Formula; Symmetry; Theory; Bulk modulus B_0 [GPa]
PbGeSe2; Pmc21, orthorhombic; DFT (LDA); 43